First-principles data

Within LDA, HfO2 (polar orthorhombic, No. 29) doped with Mg and Nb on 3.12% and 6.25% of the cation sites respectively (stress-free, one quasi-random Hf29Nb2MgO64 cell, uniform polarization reversal with the polar and spacer layers swapping roles) (remark: not checked against measurements) is found to have an energy of the reversed state relative to the start, with the dopants left in place of -1.4 meV per formula unit and a spontaneous polarization (half the charge switched along c) of 57.0 μC/cm².